First-principles data

## ordered W0.5Mo0.5S1.5Se0.5 in Cm, monoclinic, freestanding sheet, 1L
r2SCAN results
remark: doubtful: it includes the strain energy of another functional's geometry
ΔH_f: -0.89 eV/atom

## ordered Ge1.5Sn1.5N4 in Pm, monoclinic
PBE results
remark: doubtful
m_h* (harmonic average over directions): 1.603 m0

## W2MoSi4Ge2 in C2
PBE results
minimum interatomic distance: 2.565 Å

## MnNi2TiO6 in R3, rhombohedral, lead-for-nickel substitution (Pb_{Ni}) (site 1 of 2), 1 of 8 replaced
PBE results
total spin magnetic moment of the cell: 2 μ_B
maximum site-projected spin moment: 2.458 μ_B